DFT results

Calculations on Nb3MoW2Ru3Ni3 in P-1 with vdW-DF2 (remark: doubtful: it includes the strain energy of another functional's geometry) yield a ΔH_f of 0.0 eV/atom.

Calculations on MgLaCd2 in Fm-3m with LDA yield a ΔH_f of -0.4 eV/atom.

Calculations on VCr2 in I4/mmm with revTPSS yield a ΔH_f of -0.1 eV/atom.

Calculations on ZrAuLi in I4mm with SevenNet-0 (machine-learned potential) (remark: doubtful: it relaxed to a cell whose proportions differ from the given one's by over 8%) yield a ΔH_f of -0.3 eV/atom.